Crystal	Symmetry	System	Method	Result
Li2BiSbS4	#51	at 0.5 GPa	DFT-PBE	maximum first-shell bond length around bismuth 2.854 Å; ΔV/V0 -0.828 %
PdAuBi8	#21	-	DFT-PBEsol	maximum first-shell bond length around bismuth 3.582 Å
LiBiZr2Se6	Pmm2	at 2 GPa	DFT-PBEsol	maximum first-shell bond length around bismuth 2.877 Å; ΔV/V0 -4.191 %
Bi-IV	#64	+0.5% biaxial strain in the (100) plane	DFT-PBEsol	maximum first-shell bond length around bismuth 3.687 Å; out-of-plane strain normal to (100) -0.608 %
MgBi2SnO6	#8	at 5 GPa	DFT-PBE	maximum first-shell bond length around bismuth 2.549 Å; ΔV/V0 -5.787 %
Bi3V3N8	#6	-2.4% uniaxial strain along [100]	DFT-PBE	maximum first-shell bond length around bismuth 2.300 Å; strain averaged over the two transverse directions 0.323 %
Ba4Zn2AsPBi2	#8	-1.5% biaxial strain in the (001) plane	DFT-PBE	maximum first-shell bond length around bismuth 2.928 Å; out-of-plane strain normal to (001) 1.171 %
Bi4PO4Cl	C2/m	-2% biaxial strain in the (001) plane	DFT-PBE	maximum first-shell bond length around bismuth 2.429 Å; out-of-plane strain normal to (001) 1.351 %
AgBi2S3Br	#11	+1.2% uniaxial strain along [100]	DFT-PBEsol	maximum first-shell bond length around bismuth 3.292 Å; strain averaged over the two transverse directions -0.403 %
Bi2RuFeO6	#12	at 1.5 GPa	DFT-r2SCAN	maximum first-shell bond length around bismuth 2.181 Å; ΔV/V0 -1.094 %
Cr2AlBi	#4	+1% biaxial strain in the (001) plane	DFT (LDA)	maximum first-shell bond length around bismuth 3.233 Å; out-of-plane strain normal to (001) -1.044 %
Bi2Sb2P3I3	Cm	+1% biaxial strain in the (001) plane	PBE+D3(BJ)	maximum first-shell bond length around bismuth 2.679 Å; out-of-plane strain normal to (001) -1.347 %
Bi2Sb2Se3Te3	Cm	+1.5% biaxial strain in the (001) plane	PBE+D3(BJ)	maximum first-shell bond length around bismuth 3.207 Å; out-of-plane strain normal to (001) -1.315 %
Al4P2BiSb	#25	+1.2% uniaxial strain along [010]	DFT-PBEsol	maximum first-shell bond length around bismuth 2.681 Å; strain averaged over the two transverse directions -0.317 %
CuBiSCl2	#63	-1% uniaxial strain along [100]	PBE+D3(BJ)	maximum first-shell bond length around bismuth 3.122 Å; strain averaged over the two transverse directions 0.401 %
Bi2Se3	#62	-	PBE+D3(BJ)	maximum first-shell bond length around bismuth 3.386 Å
BiSbAs2O10	#2	+2% biaxial strain in the (100) plane	DFT-PBE	maximum first-shell bond length around bismuth 2.201 Å; out-of-plane strain normal to (100) -0.961 %
BiSb3Te6	#8	+1.2% biaxial strain in the (100) plane	PBE+D3(BJ)	maximum first-shell bond length around bismuth 3.213 Å; out-of-plane strain normal to (100) -1.312 %
In3GaSbBi3	Pmm2	+1% uniaxial strain along [100]	DFT-PBEsol	maximum first-shell bond length around bismuth 3.137 Å; strain averaged over the two transverse directions -0.398 %
ZnBi	Pbca	+4.5% biaxial strain in the (001) plane	DFT-PBEsol	maximum first-shell bond length around bismuth 3.075 Å; out-of-plane strain normal to (001) -4.463 %
BiSb3SeTe5	Cm	-4.5% biaxial strain in the (100) plane	PBE+D3(BJ)	maximum first-shell bond length around bismuth 3.115 Å; out-of-plane strain normal to (100) 4.853 %
CuBiTeSe	#26	+2% biaxial strain in the (100) plane	DFT-PBE	maximum first-shell bond length around bismuth 3.308 Å; out-of-plane strain normal to (100) -1.121 %
LiBiI4	Imma	-1% biaxial strain in the (001) plane	DFT-r2SCAN	maximum first-shell bond length around bismuth 3.114 Å; out-of-plane strain normal to (001) 0.929 %
CuNi3Sn2Bi	#8	-1% uniaxial strain along [001]	DFT-PBEsol	maximum first-shell bond length around bismuth 2.837 Å; strain averaged over the two transverse directions 0.402 %
BiOBr	#62	+0.75% biaxial strain in the (001) plane	DFT-r2SCAN	maximum first-shell bond length around bismuth 2.261 Å; out-of-plane strain normal to (001) -0.443 %
CuMn2BiTe4	#8	+3% biaxial strain in the (010) plane	DFT-PBE	maximum first-shell bond length around bismuth 3.179 Å; out-of-plane strain normal to (010) -3.246 %
beta-BiI	-	+4.5% biaxial strain in the (001) plane	PBE+D3(BJ)	maximum first-shell bond length around bismuth 3.155 Å; out-of-plane strain normal to (001) -2.888 %
AgInBi	Imm2	-1% uniaxial strain along [010]	DFT-r2SCAN	maximum first-shell bond length around bismuth 3.602 Å; strain averaged over the two transverse directions 0.394 %
NbBi2O6	#61	at 5 GPa	DFT-r2SCAN	maximum first-shell bond length around bismuth 2.654 Å; ΔV/V0 -6.407 %
Cd3PBi	#67	at 0.5 GPa	DFT-PBEsol	maximum first-shell bond length around bismuth 3.287 Å; ΔV/V0 -1.048 %
orthorhombic BiNiO3	#62	+1% biaxial strain in the (001) plane	DFT (LDA)	maximum first-shell bond length around bismuth 2.556 Å; out-of-plane strain normal to (001) -1.226 %
Hg3Bi2S2Cl8	#12	-2% biaxial strain in the (001) plane	r2SCAN+D3(BJ)	maximum first-shell bond length around bismuth 3.063 Å; out-of-plane strain normal to (001) 2.191 %